Computed values

formula & symmetry & system & functional & remark & γ$_{surf}$ [J/m²] \\
\hline
GeSiSe$_{4}$ & #82 & (110) slab & DFT-r2SCAN & - & 0.40 \\
AgIn2AsS2 & Cc & (010) surface & r2SCAN+rVV10 & - & 0.61 \\
Tm$_{3}$Mg$_{2}$Al & #123 & (103) slab & DFT-r2SCAN & - & 1.12 \\
Bi$_{8}$Al$_{7}$Cr(BO$_{3}$)$_{16}$ & #1 & (100) slab & DFT-r2SCAN & - & 0.98 \\
Sc$_{3}$MgC & #221 & (310) slab & DFT-r2SCAN & - & 1.49 \\
L-SbOF & - & (101) slab & r2SCAN+rVV10 & - & 0.21 \\
Ta$_{3}$Pd & #223 & (100) slab & DFT-r2SCAN & - & 2.78 \\
Ti6AuSn & Pm-3 & (100) surface & DFT-r2SCAN & - & 1.84 \\
NiRhP & #129 & (101) slab, without spin polarization & DFT-r2SCAN & - & 1.81 \\
Er3Pd8Sb4 & Fm-3m & (110) surface & DFT-r2SCAN & - & 1.13 \\
SmNbN2 & Pnma & (111) surface & DFT-r2SCAN & - & 1.61 \\
Sc$_{3}$Ge$_{2}$ & #127 & (210) slab & DFT-r2SCAN & - & 1.47 \\
Sr$_{3}$Al$_{2}$O$_{6}$ & #148 & (3$\bar{1}$$\bar{2}$1) slab & r2SCAN+rVV10 & may be polar & 1.35 \\
V$_{2}$Mo$_{2}$O$_{11}$ & #11 & (10$\bar{1}$) slab & r2SCAN+U & - & 0.20 \\
Ca$_{4}$In$_{2}$O & #141 & (001) slab & r2SCAN+rVV10 & - & 0.82 \\
Co2SbTe & P-6m2 & (11-23) surface & r2SCAN+rVV10 & - & 1.01 \\
KMg2Au3 & Cmcm & (100) surface & DFT-r2SCAN & - & 0.63 \\
Ba$_{3}$MgRu$_{2}$O$_{9}$ & #194 & (11$\bar{2}$0) slab & DFT-r2SCAN & - & 1.10 \\
Tl$_{2}$CdSiTe$_{4}$ & #121 & (310) slab & r2SCAN+rVV10 & - & 0.37 \\
anti-Th3P4-type Y$_{4}$Sb$_{3}$ & - & (100) slab & DFT-r2SCAN & - & 0.93 \\
orthorhombic Gd$_{2}$TiO$_{5}$ & - & (210) slab & DFT-r2SCAN & - & 0.87 \\
MnNi$_{14}$Al & #123 & (201) slab & DFT-r2SCAN & - & 2.32 \\
MgAgAl & #38 & (120) slab & DFT-r2SCAN & - & 1.02 \\
LaNiIn & #189 & (11$\bar{2}$1) slab, without spin polarization & DFT-r2SCAN & - & 0.97 \\